DFT results

Compound & Symmetry & Functional & Result \\
\hline
antimony pentafluoride & No. 15 & r²SCAN+rVV10 & band gap pressure coefficient -25.7 meV/GPa; computed ∂E$_{g}$/∂(ln V) 0.49 eV; computed direct-gap volume deformation potential a$_{V}$ 0.57 eV; K 19.0 GPa \\
TlFeTeO$_{6}$ & No. 163 & r²SCAN+U & band gap pressure coefficient 46.7 meV/GPa; computed ∂E$_{g}$/∂(ln V) -6.60 eV; computed direct-gap volume deformation potential a$_{V}$ -6.50 eV; fractional change in magnetic moment per fractional change in volume -0.02; K 141 GPa \\
Pb2Pd(SeO3)2Cl2 & P21/c & r2SCAN meta-GGA & band gap pressure coefficient -21.1 meV/GPa; computed ∂E$_{g}$/∂(ln V) 0.73 eV; computed direct-gap volume deformation potential a$_{V}$ 0.74 eV; K 34.8 GPa \\
lithium iron silicate & No. 31 & r²SCAN+U & band gap pressure coefficient 23.8 meV/GPa; computed ∂E$_{g}$/∂(ln V) -2.22 eV; computed direct-gap volume deformation potential a$_{V}$ -2.22 eV; fractional change in magnetic moment per fractional change in volume 0.03; K 93.5 GPa \\